DFT results

transition-state theory on optB88-vdW//r2SCAN+rVV10 predicts that the reaction C4H9S* → C4H8 + S* + H* at a full inhibitor layer of butanethiol (bound by BuSH → C4H9S* + H*; 0.8 per nm²) on bare amorphous HfO2 (1.19 nm² cell) (remark: r2SCAN+rVV10 missed its lab check on layers' densities and losses; one patch of a glass that a learned potential made) has an Arrhenius E<sub>a</sub>,fwd at 250 °C of 2.18 eV, a log10 of the forward rate constant in s⁻¹ at 250 °C of -7.6, a lg(k<sub>rev</sub>/s⁻¹), T = 250 °C of -2.1, a k<sub>B</sub> T² d ln k<sub>des</sub>/dT for the gaseous product at 250 °C of 0.52 eV and a base-10 logarithm of the product desorption rate constant in s⁻¹ at 250 °C of 11.4.